With HSE06 hybrid DFT, we obtain for Bi1 Cs1 S2 (R3m) a computed electronic band gap of 1.85 eV. When Bi1 Cs1 S2 (β, CsSbS2 type, P21/c) is measured, the band gap is 1.43 eV.